vdW-DF2 predicts that PdV (Pm-3m) (remark: doubtful) has an average electron speed at the Fermi level of 3.027 10⁵ m/s and a spin polarization around the Fermi energy of 46.44 %.
DFT-r2SCAN predicts that WTiMo2C4 (Pmm2) has a ΔH_f of -0.2 eV atom⁻¹.
DFT-r2SCAN gives Si4GeC3 (P-43m) (+1.6% biaxial strain in the (001) plane, other dimensions held) a computed bandgap energy of 0.0 eV.
DFT-PBEsol predicts that La2CuBiS5 (Ima2) has a mean atomic volume of 21 Å³ per atom.
DFT-r2SCAN gives BaSrPt2O6 (Amm2) (remark: doubtful) a relative permittivity ε_r (electronic contribution, averaged over directions) of 7.051 and a zero-frequency electronic refractive index (directional average) of 2.655.
r2SCAN+SOC predicts that InGa2N2As (P3m1) (remark: doubtful: it includes the strain energy of another functional's geometry) has a ΔH_f of -0.2 eV atom⁻¹.
DFT-r2SCAN predicts that In4AlP4As (I-4m2) has a softest optical mode frequency at q = 0 (negative if unstable) of 50.06 cm-1.
DFT-PBEsol predicts that Ta2Ru (P-3m1) (remark: without LO-TO splitting) has a maximum zone-center phonon frequency (no LO-TO splitting) of 206 cm-1.
TM predicts that BSiAsN4 (R3) has a computed bandgap energy of 3.9 eV.
r2SCAN+D4 gives alpha-B (R-3m) (-2.4% biaxial strain in the (0001) plane) a softest optical mode frequency at q = 0 (negative if unstable) of 496.3 cm-1, a relative permittivity ε_r (electronic contribution, averaged over directions) of 9.130 and a zero-frequency electronic refractive index (directional average) of 3.022. Experiment gives unstrained B (beta-rhombohedral, R-3m) an electronic permittivity of 8.4 (polycrystal, short-wavelength side of the 21 um absorption band). Experiment gives unstrained B (phase not stated) a refractive index of 3.4.
optB86b-vdW gives HfRuCoAl (F-43m) (remark: without LO-TO splitting) a maximum zone-center phonon frequency (no LO-TO splitting) of 295 cm-1.
PET-MAD-S 1.6 (machine-learned potential) gives La5ScRh2Zn4 (I4mm) (remark: doubtful: the cell and its end members may not have kept one structure) a ΔE_mix vs. P4/mmm Sc3RhZn2 and P4/mmm La3RhZn2 of 30.18 meV/atom.
r2SCAN+D4 predicts that Cs2SeI4 (I4/mmm) (biaxial ε_∥ = -1.5%, (001) plane) (remark: without LO-TO splitting) has a maximum zone-center phonon frequency (no LO-TO splitting) of 140 cm-1.
DFT-PBEsol predicts that NaSrIrH6 (P3m1) has an elastic stiffness constant C33 of 48.28 GPa, an elastic stiffness constant C44 of 6.93 GPa, a Poisson's ratio (Voigt–Reuss–Hill average) of 0.296, a speed of sound (longitudinal, polycrystalline) of 3.247 km/s, a transverse elastic wave velocity in the polycrystal of 1.748 km/s and a θ_D from the mean sound velocity of 260.8 K.
rVV10 predicts that NbPt2S2Se4 (P3m1) has an incompressibility of 46 GPa.
MACE-MPA-0 (machine-learned potential) predicts that CaNi2InZn2 (P-3m1) (at the lattice parameters of CaNi2AgZn2) (remark: without LO-TO splitting) has a maximum zone-center phonon frequency (no LO-TO splitting) of 206 cm-1.
DFT-PBEsol gives Nb2O5 (Fdd2) (remark: without LO-TO splitting) a maximum zone-center phonon frequency (no LO-TO splitting) of 988 cm-1. In experiments on Nb2O5 (H, P2/m), the highest zone-centre phonon is 995 cm⁻¹ (298 K).
DFT (LDA) gives Fe3Ag3O4 (R-3m) (at the lattice parameters of Ag3Au3O4) a total magnetic moment per atom of 1.1 Bohr magnetons per atom.
HISS predicts that TiP-type MoC (remark: without LO-TO splitting) has a maximum zone-center phonon frequency (no LO-TO splitting) of 748 cm-1.
DFT-PBEsol gives SrCu2Ge2 (I4/mmm) a mean atomic volume of 18 Å³ per atom.
DFT-PBEsol predicts that Hf2C (P-31m) has a ΔH_f of -0.6 eV atom⁻¹.
DFT-HSE06 predicts that NiAs-type ScTe (-1% [1-100] uniaxial strain) has a mean atomic volume of 25 Å³ per atom.
DFT-PBEsol predicts that Cs2ZnF5 (P4/mmm) has a mean atomic volume of 21 Å³ per atom.
PBEsol0 gives Mg3ZnO4 (P3m1) (+2% uniaxial strain along [0001], other dimensions held) a computed direct gap E_g,dir of 4.362 eV.
DFT-PBEsol gives GaAl2P2N (Imm2) a softest optical mode frequency at q = 0 (negative if unstable) of 106.0 cm-1.
PET-OMat-S (machine-learned potential) gives AuAg (P-3m1) a ΔH_f of 0.0 eV atom⁻¹. Experiment gives Ag0.5Au0.5 (alloy, Fm-3m) a formation enthalpy of -0.95 kcal/mol (solid solution).
rVV10 predicts that ZrTeH2 (R-3m) has a ΔH_f of -0.6 eV atom⁻¹.
DFT-PBEsol gives InAl3P3As (Pmm2) a softest optical mode frequency at q = 0 (negative if unstable) of 69.93 cm-1, an average lattice thermal conductivity at 300 K of 26.53 W/(m·K) and an average lattice thermal conductivity of the isotopically pure crystal at 300 K of 26.57 W/(m·K).
MACE-MPA-0 (machine-learned potential) gives B5P2As2Sb (R3m) a ΔH_f of 0.0 eV atom⁻¹.
DFT-PBEsol gives BaCuZn2 (R3m) (remark: without LO-TO splitting) a maximum zone-center phonon frequency (no LO-TO splitting) of 206 cm-1.
DFT-r2SCAN predicts that Pt2AgGa (Fmmm) has a DOS within ~0.4 eV of E_F of 0.246 states/eV per atom and a max. Γ phonon freq. (computed cell) of 206.7 cm-1.
DFT-HSE06 predicts that FrYSe2 (R-3m) (-1.6% [11-20] uniaxial strain) has a computed direct gap E_g,dir of 2.908 eV, a strain energy of 1.499 meV/atom and a uniaxial stress (+ tensile, − compressive) of -0.907 GPa.